Simulation summary

Task: estimate the r2SCAN+rVV10 result for an NbOI2-type monolayer of NbOBr2 (at +2% biaxial strain, in a form with no polar shift, on the polar form's lattice) (remark: not checked against measurements).
Answer: energy referenced to the polar configuration 142.89 meV per 8-atom cell

Task: estimate the ωB97M(2)//PBE0-D3(BJ) result for the gas-phase reaction Ti2F8 → 2 TiF4 (remark: not checked against measurements).
Answer: ΔH_diss(298 K) 37.6 kJ/mol

Task: estimate the r2SCAN ΔSCF on r2SCAN+rVV10 geometries result for a Zr atom (in C9H17N2Zr; bonded to 2 N and 5 C, and to N of the surface) of the adsorbed product of the step N-H* + ZrCp(NMe2)3 → N-Zr(C5H5)(NMe2)2* + HNMe2 on (0001)-oriented β-Si₃N₄ with surface concentrations of 6.0 × 10¹⁴ NH₂/cm² and 6.0 × 10¹⁴ NH/cm² (adsorption density 0.67 nm⁻²) (remark: not checked against measurements; the product may have lower forms; less sure for a transition metal in a compound).
Answer: core-level Zr 3d5/2 binding-energy shift (relative to Zr bonded to 3 N and 5 C in gaseous ZrCp(NMe2)3) -0.80 eV, initial-state part of the Zr 3d5/2 shift (relative to Zr bonded to 3 N and 5 C in gaseous ZrCp(NMe2)3) -0.03 eV and final-state (screening) part of the Zr 3d5/2 shift (relative to Zr bonded to 3 N and 5 C in gaseous ZrCp(NMe2)3) -0.77 eV

Q: What does r2SCAN-D4//ωB97X-D3(BJ) give for the gas-phase abstraction Ru(CH2CHCHCH2)(PhEt) + H → Ru(cyclo[C(CH2CH2)CHCHCHCHCH])(CH2CHCHCH2) + H2 (PhEt: ethylbenzene) (remark: the same calculation in ωB97M-V missed its lab check on activation energies)?
A: The activation enthalpy at 298 K relative to the separated reactants on the doublet surface is 11.1 kJ/mol.

Q: What does LDA on r2SCAN+rVV10 geometries give for a free-standing (010) film of 6 cation layers cut from antipolar orthorhombic (Pbca) ZrO2 (indexed on a 10.1 × 5.3 × 5.1 Å cell, bare) (remark: not checked against measurements)?
A: The surface formation energy (mean of both faces) is 1.80 J/m², the ΔE_tot w.r.t. the bulk P21/c phase is 505.4 meV per cation, the energy of the parent bulk crystal relative to the bulk monoclinic (P21/c) phase is 26.4 meV per cation and the absolute difference in E_vac between the top and bottom surfaces is 0.00 eV.

Task: estimate the r2SCAN-D4//ωB97X-D3(BJ) result for the gas-phase dissociative electron attachment e⁻ + Ru(EtCp)Me(CO)2 → Ru(EtCp)(CO)2⁻ + CH3 (remark: not checked against measurements).
Answer: thermochemical threshold at 0 K 0.34 eV

Task: estimate the r2SCAN meta-GGA result for InGaZnO₄ (space group R3m) doped with 3.1×10²¹ cm⁻³ Nb on 25% of the In sites (crystal with Ga and Zn in separate layers, periodic array of neutral dopants, at the undoped r2SCAN lattice, site symmetry 3m, no spin-orbit coupling) (remark: the same calculation in HSE06 missed its lab check; another form is close in energy, and other methods may prefer it; the band is ill-defined, so it's taken as rigid; dopant states pin the Fermi level, so the carrier count is an estimate).
Answer: Fermi level position above the VBM 3.206 eV and doping-induced increase in optical bandgap 1.461 eV

Task: estimate the optB88-vdW//rev-vdW-DF2 result for the surface reaction CH₃CH₂CH₂CH_ads → CH₃CH₂CH₂C_ads + H_ads on single-crystal Ir(211) (remark: not checked against measurements).
Answer: surface reaction energy ΔE, each adsorbate in its own cell -0.45 eV

Task: estimate the HSE06 on r2SCAN geometries result for an O atom (bonded to 1 In, 1 Ga and 1 Zn; 3.53 Å from the defect) at an O vacancy holding one H (charge -1; as H on metal; the missing O was bonded to 1 In and 3 Zn; nearest metals In at 1.4 Å, Zn at 2.2 Å, Zn at 2.4 Å, Zn at 3.0 Å and In at 3.2 Å) in amorphous InGaZnO4 (remark: such values missed their lab check; a learned potential made the glass; metals trap two of the electrons, and in HSE06 such forms are almost never as stable as charge +1; includes a lasting rearrangement of the glass).
Answer: nuclear quadrupole coupling constant C_Q of ¹⁷O 4.20 MHz

Task: estimate the transition-state theory with Eckart tunneling on r2SCAN-D4//ωB97X-D3(BJ) result for the metathesis reaction MoF₆ + Al(C₂H₅)₃ → Mo(C₂H₅)F₅ + Al(C₂H₅)₂F in the gas phase (remark: not checked against measurements).
Answer: log10 of the bimolecular rate constant in cm³/(molecule·s) at 100 °C (high-pressure limit) -12.5, log10 of the bimolecular rate constant in cm³/(molecule·s) at 200 °C (high-pressure limit) -13.0, log10 of the bimolecular rate constant in cm³/(molecule·s) at 300 °C (high-pressure limit) -13.4 and log10 of the bimolecular rate constant in cm³/(molecule·s) at 400 °C (high-pressure limit) -13.6

Task: estimate the r2SCAN + a wind-force scattering model result for the jump of one host Ru atom into a neighboring Ru vacancy in Ru [P63/mmc] (2.7 Å jump with fractional vector 1, 1, 0) (remark: this method missed its lab check; its sign is often wrong in transition metals).
Answer: electron-wind coefficient K = Z*_wind ρ for current along the jump (negative for a push along the electron flow) 128 uOhm cm

Task: estimate the r2SCAN-D4//ωB97X-D3(BJ) result for the gas-phase DI process e⁻ + Co(CO)₂(NO)(NH₃) → 2e⁻ + Co(CO)₂(NO)⁺ + NH₃ (remark: not checked against measurements).
Answer: thermochemical threshold at 0 K 9.21 eV

Q: What does HSE06 hybrid DFT give for interstitial C next to interstitial N in diamond cubic Si [Fd-3m] (charge 0, spin 1/2, about Cs symmetry, nucleus: Si with 4 Si at 2.33 to 2.36 Å, 3.15 Å from the atom with the most spin, mean of 2 alike)?
A: The integrated spin magnetization in the atom's Voronoi volume is 0.035 electrons, the local s-channel spin population (PAW-sphere projection) is 0.004 electrons, the p-projected spin magnetization within the atom's PAW sphere is 0.013 electrons and the N_d↑ − N_d↓ in the atom's PAW sphere is 0.001 electrons.

Q: What does r2SCAN-D4//ωB97X-D3(BJ) give for the gas-phase ion-pair formation e⁻ + SiMe3(CH2Ph) → SiMe3⁺ + CH2Ph⁻ + e⁻ (remark: not checked against measurements)?
A: The thermochemical threshold at 0 K is 8.60 eV.

Q: What does HSE06 on r2SCAN+rVV10 geometries give for IL-type (ilmenite) TbScO₃ (relaxed to zero stress, R-3 symmetry) (remark: not checked against measurements; the ilmenite-type cell's phonons weren't tested; 4f levels left out)?
A: The calculated E_gap is 6.14 eV.

Task: estimate the rev-vdW-DF2 result for atomic F on the Al-terminated θ-CuAl2(001) surface (F coverage 9.6 atoms/nm² (7 per cell), most weakly bound adatom at its most stable site, the rest staying adsorbed) (remark: the layer reconstructs the surface, and other reconstructions may be lower).
Answer: max. host atom displacement (combined effect of all F in the cell) 2.48 Å and E_strain of the host lattice (whole cell, due to all F atoms) 2.99 eV